DFT results

Q: What does PBE give for the magnesium zirconium arsenide MgZrAs2 (R-3m)?
A: The average volume per atom is 21 Å^3/atom.